{"formula": "rhombohedral nickel(II) oxide", "sg": "No. 166", "case": "[11-20] axis strained by -2.25%, remaining dimensions unchanged", "xc": "r²SCAN", "net moment [μB per atom]": 0.0}
{"formula": "Nd2AuZnSi2", "sg": "P-6m2", "xc": "HSE03", "remark": "doubtful: the cell isn't fully relaxed", "net moment [μB per atom]": 1.2}
{"formula": "γ′-trinickel aluminide", "sg": "No. 221", "case": "+1.2% biaxial strain parallel to (110)", "experiment": "unstrained Ni3Al (L12, Pm-3m): saturation moment per atom = 0.0575 μB", "xc": "HSE", "net moment [μB per atom]": 0.3}
{"formula": "rhombohedral NiInF6", "sg": "No. 148", "case": "+3% [0001] uniaxial strain", "xc": "r²SCAN+rVV10", "net moment [μB per atom]": 0.4}
{"formula": "cubic ZnIrFeHf", "sg": "No. 216", "xc": "GGA-PBEsol", "net moment [μB per atom]": 0.2}
{"formula": "cubic PbCuCs2F6", "sg": "No. 225", "case": "in the Cs2AgPbF6 lattice", "xc": "LDA+U", "net moment [μB per atom]": 0.1}
{"formula": "VIrO4", "sg": "Cmmm", "case": "on the lattice of RuIrO4", "xc": "TPSS", "net moment [μB per atom]": 0.1}
{"formula": "FePd4Au", "sg": "Pmmm", "xc": "r²SCAN", "net moment [μB per atom]": 0.7}
{"formula": "cubic CrNb3C4", "sg": "No. 221", "case": "-1% biaxial strain parallel to (001)", "xc": "GGA-PBEsol", "net moment [μB per atom]": 0.3}
{"formula": "trigonal VMgCaI6", "sg": "No. 149", "case": "-1% biaxial strain parallel to (0001)", "xc": "TM", "net moment [μB per atom]": 0.3}
{"formula": "tetragonal MoFr2OI5", "sg": "No. 107", "case": "-3% [110] uniaxial strain", "xc": "r²SCAN", "remark": "not the ground state", "net moment [μB per atom]": 0.1}
{"formula": "CrCu3Te4", "sg": "P-43m", "xc": "r²SCAN", "net moment [μB per atom]": 0.1}
{"formula": "tetragonal Zn3MnTe4", "sg": "No. 111", "case": "+0.8% biaxial strain parallel to (110)", "xc": "r²SCAN+rVV10", "net moment [μB per atom]": 0.0}
{"formula": "cubic Fe3V", "sg": "No. 221", "case": "+0.5% [111] uniaxial strain", "xc": "r²SCAN+SOC", "remark": "doubtful", "net moment [μB per atom]": 1.2}
{"formula": "MnCo2Sn", "sg": "Fm-3m", "case": "-3% uniaxial strain along [110]", "experiment": "unstrained MnCo2Sn (L2_1 Heusler, Fm-3m): saturation moment per atom = 1.25 μB (magnetic measurements)", "xc": "r²SCAN+rVV10", "net moment [μB per atom]": 1.3}
{"formula": "cubic Co3Ni", "sg": "No. 221", "case": "in the MoCo3 lattice", "xc": "r²SCAN", "net moment [μB per atom]": 1.6}
{"formula": "VTe2", "sg": "P63mc", "xc": "rVV10+SOC", "net moment [μB per atom]": 0.4}
{"formula": "orthorhombic Pd5Mn", "sg": "No. 65", "xc": "MVS", "net moment [μB per atom]": 0.9}
{"formula": "Mn3PtN", "sg": "P-4m2", "xc": "PBEsol+SOC", "net moment [μB per atom]": 0.0}
{"formula": "tetragonal SnIrNiTi", "sg": "No. 119", "xc": "r²SCAN", "net moment [μB per atom]": 0.3}
{"formula": "MnGeN2", "sg": "P63/mmc", "xc": "LDA", "net moment [μB per atom]": 0.4}
{"formula": "tetragonal Ag2FePd3", "sg": "No. 123", "xc": "HSE", "net moment [μB per atom]": 0.7}
{"formula": "MgFeF6", "sg": "R-3", "case": "+0.8% biaxial strain in the (0001) plane", "xc": "OFR2", "net moment [μB per atom]": 0.5}
{"formula": "MgZrCo4", "sg": "F-43m", "xc": "PBEsol+SOC", "net moment [μB per atom]": 0.6}